{"formula": "the reaction Ru(C6H6)(chd)* + O* → Ru(C6H6)* + cyclo[CH(O)CH2CH2CHCHCH]* on Ru(10-15)", "case": "chd: 1,3-cyclohexadiene", "xc": "optB88-vdW//rev-vdW-DF2", "remark": "the same calculation in rev-vdW-DF2 missed its lab check; only an estimate, as no saddle converged", "Ea relative to separately adsorbed reactants [eV]": 1.79}
{"formula": "surface reaction MoO₂Br₂(ads) + H(ads) → MoO₂Br(ads) + HBr(ads) on Mo(110) bearing 10.7 preadsorbed H per nm²", "case": "supercell area of 1.12 nm²", "xc": "r²SCAN+rVV10//rev-vdW-DF2", "remark": "the same calculation in rev-vdW-DF2 missed its lab check on clean surfaces' barriers; it may split as it lands; only an estimate, as no saddle converged", "Ea relative to separately adsorbed reactants [eV]": 3.00}